SrRu2O6 in P63/mcm by r²SCAN -> average spin moment per Ru atom including induced moments 2.45 μ_B
Ti3Pt4As4 in I-42m by r²SCAN -> minimum Ti–Pt interatomic distance 2.52 angstrom, minimum Pt–As interatomic distance 2.53 angstrom
Sn4Pd3MgLa2 in P-4m2, No. 115 by r²SCAN -> average net Bader charge per La atom 1.56 e, average net Bader charge per Mg atom 1.52 e, average net Bader charge per Pd atom -1.04 e, average net Bader charge per Sn atom -0.38 e
PdCu3Au in C2/c by r²SCAN -> second-order elastic constant C11 251 GPa, second-order elastic constant C12 149 GPa, second-order elastic constant C13 94.3 GPa, second-order elastic constant C22 223 GPa, second-order elastic constant C23 137 GPa, second-order elastic constant C33 264 GPa